Simulation summary

Within r²SCAN+rVV10, amorphous Sn54Hf26Ga20 oxide (remark: a learned potential made the glass) is found to have a dens. of 7.090 g/cm3, a Young's modulus of 124 GPa, a mean number of nearest neighbours around a cation of 5.77, an average bond length d_avg of 2.051 angstrom and a ΔE_form of -2.30 eV atom⁻¹.

a-Si0.88Ca0.12O1.44N0.29 was studied in r²SCAN+rVV10 (remark: a learned potential made the glass), where its dens. equals 2.555 g/cm3, its Young's modulus equals 93.6 GPa, its mean number of nearest neighbours around a cation equals 4.22, its average bond length d_avg equals 1.781 angstrom and its ΔE_form equals -2.64 eV atom⁻¹.